Calculated properties

| Formula | Space group | System | Method | Remark | Surface energy [J/m2] |
|---|---|---|---|---|---|
| MnAl5(10-10) surface | P6322 | 12.4 Å film | OFR2 | doubtful: it includes the strain energy of another functional's geometry | 1.59 |
| AgMnSe2 | P-3m1 | (11-20) surface, 3.8 Å film | DFT-HSE06 | doubtful: it includes the strain energy of another functional's geometry | 0.19 |
| double perovskite LiLa2SbO6(010) surface | - | 11.5 Å film | DFT-HSE06 | - | 1.14 |
| BaZn2Al(11-20) surface | R3m | 4.3 Å film | vdW-DF-cx | - | 1.06 |
| TaVSi(100) surface | P4/nmm | 5.3 Å film | DFT-HSE06 | doubtful: it includes the strain energy of another functional's geometry | 3.10 |
| VNi | P4/mmm | (110) surface, 10.6 Å film | DFT-HSE06 | doubtful: it includes the strain energy of another functional's geometry | 2.86 |
| CrRuIrGa(110) surface | F-43m | 4.2 Å film | DFT (LDA) | not the ground state; doubtful: it includes the strain energy of another functional's geometry | 2.52 |
| RaO (radium oxide) | P63/mmc | (11-20) face, 15.5 Å film | r2SCAN+SOC | doubtful: it includes the strain energy of another functional's geometry | 0.58 |
| Ti4NbCN4(001) surface | I4/mmm | 10.6 Å film | PET-OMAD-S (machine-learned potential) | - | 1.46 |
| Sr4BiTe2Br(100) surface | I4/mmm | 13.2 Å film | MACE-MPA-0+D3(BJ) (machine-learned potential) | - | 0.47 |
| AlSiP3(001) surface | Pnma | 9.1 Å film | DFT-PBEsol | - | 0.80 |
| Ga2S3 (gallium sesquisulfide) | Cm | (010) face, 5.5 Å film | DFT-r2SCAN | doubtful: it includes the strain energy of another functional's geometry | 0.51 |